First-principles data

crystal & space group & functional & remark & formation energy per atom [eV atom⁻¹] \\
\hline
ZrSSe & P3m1, trigonal & HSE06+D3(BJ) & doubtful: it includes the strain energy of another functional's geometry & -1.68 \\